Crystal  Space group  Functional  Result
intermetallic MgIr2Sn2  P-3m1, no. 164  GGA-PBEsol  C33 295.1 GPa; C44 56.95 GPa; Poisson's ratio νH in the Hill approximation 0.316; longitudinal wave speed cL in a polycrystal 4.345 km s⁻¹; transverse acoustic velocity vT in polycrystalline form 2.252 km s⁻¹; θD^el 283.1 K
intermetallic MgCaPt2Al2  P-3m1, no. 164  GGA-PBEsol  C33 73.56 GPa; C44 32.14 GPa; intraband plasma frequency ωp (isotropic average) 5.922 eV; Drude ħω_p (ab-plane component) 6.400 eV; ħω_p,c 4.828 eV; ⟨ρλ⟩ (orientational average) 11.53 10⁻¹⁶ Ω m²
In5AlN3As3  P3m1, no. 156  GGA-PBEsol  C33 160.2 GPa; C44 26.30 GPa; Poisson's ratio νH in the Hill approximation 0.329; estimated Vickers hardness (empirical correlation) 4.763 GPa; longitudinal wave speed cL in a polycrystal 4.580 km s⁻¹; transverse acoustic velocity vT in polycrystalline form 2.313 km s⁻¹
intermetallic Pt2PdAl  P4/mbm, no. 127  GGA-PBEsol  C33 257.2 GPa; C44 82.36 GPa; Poisson's ratio νH in the Hill approximation 0.372; longitudinal wave speed cL in a polycrystal 4.499 km s⁻¹; transverse acoustic velocity vT in polycrystalline form 2.029 km s⁻¹; θD^el 278.8 K
intermetallic Sc3Zn2Al  P-3m1, no. 164  GGA-PBEsol  C33 194.8 GPa; C44 43.24 GPa; Poisson's ratio νH in the Hill approximation 0.256; longitudinal wave speed cL in a polycrystal 5.756 km s⁻¹; transverse acoustic velocity vT in polycrystalline form 3.297 km s⁻¹; θD^el 413.9 K
intermetallic CaMgZn2Al2  P-3m1, no. 164  GGA-PBEsol  C33 76.18 GPa; C44 17.41 GPa; intraband plasma frequency ωp (isotropic average) 5.349 eV; Drude ħω_p (ab-plane component) 5.438 eV; ħω_p,c 5.168 eV; ⟨ρλ⟩ (orientational average) 14.04 10⁻¹⁶ Ω m²
BaMg4Ge3 (barium magnesium germanide)  P4/mmm, no. 123  GGA-PBEsol  C33 92.70 GPa; C44 43.80 GPa; Poisson's ratio νH in the Hill approximation 0.188; longitudinal wave speed cL in a polycrystal 5.046 km s⁻¹; transverse acoustic velocity vT in polycrystalline form 3.129 km s⁻¹; θD^el 361.0 K
Mg3BN3  P4/mmm, no. 123  GGA-PBEsol  C33 267.5 GPa; C44 20.50 GPa; Poisson's ratio νH in the Hill approximation 0.314; longitudinal wave speed cL in a polycrystal 8.172 km s⁻¹; transverse acoustic velocity vT in polycrystalline form 4.259 km s⁻¹; θD^el 644.4 K
BaZn2AgSi (barium zinc silver silicide)  I4mm, no. 107  GGA-PBEsol  C33 90.80 GPa; C44 39.15 GPa; intraband plasma frequency ωp (isotropic average) 5.040 eV; Drude ħω_p (ab-plane component) 5.014 eV; ħω_p,c 5.090 eV; ⟨ρλ⟩ (orientational average) 14.29 10⁻¹⁶ Ω m²
KBiSSe  R3m, no. 160  GGA-PBEsol  C33 58.72 GPa; C44 24.65 GPa; Poisson's ratio νH in the Hill approximation 0.256; longitudinal wave speed cL in a polycrystal 3.587 km s⁻¹; transverse acoustic velocity vT in polycrystalline form 2.053 km s⁻¹; θD^el 223.3 K
intermetallic MoCr8  I4/mmm, no. 139  GGA-PBEsol  C33 513.6 GPa; C44 102.7 GPa; Poisson's ratio νH in the Hill approximation 0.301; longitudinal wave speed cL in a polycrystal 7.446 km s⁻¹; transverse acoustic velocity vT in polycrystalline form 3.976 km s⁻¹; θD^el 583.1 K
AgZn2AlO4 (silver zinc aluminum oxide)  I-42m, no. 121  GGA-PBEsol  C33 144.7 GPa; C44 31.31 GPa; Poisson's ratio νH in the Hill approximation 0.404; longitudinal wave speed cL in a polycrystal 5.575 km s⁻¹; transverse acoustic velocity vT in polycrystalline form 2.241 km s⁻¹; θD^el 329.5 K
intermetallic SrNi2In2  I4/mmm, no. 139  HSE  C33 92.44 GPa; C44 29.09 GPa; Poisson's ratio νH in the Hill approximation 0.347; longitudinal wave speed cL in a polycrystal 3.822 km s⁻¹; transverse acoustic velocity vT in polycrystalline form 1.848 km s⁻¹; θD^el 224.1 K
Ti4AuC2Sb  P-6m2  GGA-PBEsol  C33 286.5 GPa; C44 56.23 GPa; Poisson's ratio νH in the Hill approximation 0.325; longitudinal wave speed cL in a polycrystal 5.602 km s⁻¹; transverse acoustic velocity vT in polycrystalline form 2.854 km s⁻¹; θD^el 394.9 K
Ti4ZnInP2 (titanium zinc indium phosphide)  P-6m2, no. 187  HSE  C33 177.7 GPa; C44 82.14 GPa; Poisson's ratio νH in the Hill approximation 0.258; longitudinal wave speed cL in a polycrystal 6.086 km s⁻¹; transverse acoustic velocity vT in polycrystalline form 3.474 km s⁻¹; θD^el 445.7 K
ZrTi4C5 (zirconium titanium carbide)  I4/m, no. 87  GGA-PBEsol  C33 523.3 GPa; C44 163.2 GPa; Poisson's ratio νH in the Hill approximation 0.218; longitudinal wave speed cL in a polycrystal 9.550 km s⁻¹; transverse acoustic velocity vT in polycrystalline form 5.735 km s⁻¹; θD^el 862.4 K
KAgSnCl6 (potassium silver tin chloride)  P312, no. 149  GGA-PBEsol  C33 13.15 GPa; C44 6.07 GPa; Poisson's ratio νH in the Hill approximation 0.352; longitudinal wave speed cL in a polycrystal 2.652 km s⁻¹; transverse acoustic velocity vT in polycrystalline form 1.266 km s⁻¹; θD^el 137.2 K
AuRhO2 (gold rhodium oxide)  P63/mmc, no. 194  LDA  C33 415.7 GPa; C44 25.27 GPa; Poisson's ratio νH in the Hill approximation 0.397; longitudinal wave speed cL in a polycrystal 4.944 km s⁻¹; transverse acoustic velocity vT in polycrystalline form 2.042 km s⁻¹; θD^el 298.9 K
LuGe2TaO8  I-4  GGA-PBEsol  C33 303.5 GPa; C44 67.38 GPa; Poisson's ratio νH in the Hill approximation 0.326; longitudinal wave speed cL in a polycrystal 6.296 km s⁻¹; transverse acoustic velocity vT in polycrystalline form 3.201 km s⁻¹; θD^el 490.2 K
Ge3SeTe2  P3m1, no. 156  GGA-PBEsol  C33 57.03 GPa; C44 39.36 GPa; Poisson's ratio νH in the Hill approximation 0.216; longitudinal wave speed cL in a polycrystal 3.800 km s⁻¹; transverse acoustic velocity vT in polycrystalline form 2.287 km s⁻¹; θD^el 258.6 K
HfTi2ZrN4 (hafnium titanium zirconium nitride)  P3m1, no. 156  GGA-PBEsol  C33 592.9 GPa; C44 96.59 GPa; Poisson's ratio νH in the Hill approximation 0.271; longitudinal wave speed cL in a polycrystal 7.539 km s⁻¹; transverse acoustic velocity vT in polycrystalline form 4.225 km s⁻¹; θD^el 639.7 K
MgBe4SSe4  I-4m2, no. 119  GGA-PBEsol  C33 124.7 GPa; C44 37.26 GPa; Poisson's ratio νH in the Hill approximation 0.282; longitudinal wave speed cL in a polycrystal 5.740 km s⁻¹; transverse acoustic velocity vT in polycrystalline form 3.161 km s⁻¹; θD^el 401.1 K
Ti4Si3GeS4  I-42m  GGA-PBEsol  C33 278.9 GPa; C44 88.54 GPa; Poisson's ratio νH in the Hill approximation 0.213; longitudinal wave speed cL in a polycrystal 7.829 km s⁻¹; transverse acoustic velocity vT in polycrystalline form 4.725 km s⁻¹; θD^el 636.0 K
intermetallic TaZnNi  P63/mmc, no. 194  GGA-PBEsol  C33 354.4 GPa; C44 63.82 GPa; intraband plasma frequency ωp (isotropic average) 4.215 eV; Drude ħω_p (ab-plane component) 3.237 eV; ħω_p,c 5.686 eV; ⟨ρλ⟩ (orientational average) 12.52 10⁻¹⁶ Ω m²